PBEsol run on HfSnO4 (#115) (remark: doubtful) finished: optical birefringence (extraordinary minus ordinary) = -0.064